Calculated properties

tetragonal intermetallic W3Al2 [P4/mbm], constrained to the Ta3Al2 lattice by r2SCAN+rVV10 => density of states within about 0.2 eV of the Fermi level 0.699 states/eV per atom
trigonal intermetallic Sc3Ag2Al [P-3m1] by PET-OMAD-S (machine-learned potential) => bulk modulus 83 GPa
monoclinic cadmium metastannate [P21/m], -1.5% axial strain in the [010] direction by WC => energy relative to the unstrained cell 1.735 meV/atom, uniaxial stress, positive in tension -2.435 GPa
InBSb2 [P-4m2], -1% uniaxial strain along [100] by HSE12s => energy relative to the unstrained cell 0.808 meV/atom, uniaxial stress, positive in tension -1.021 GPa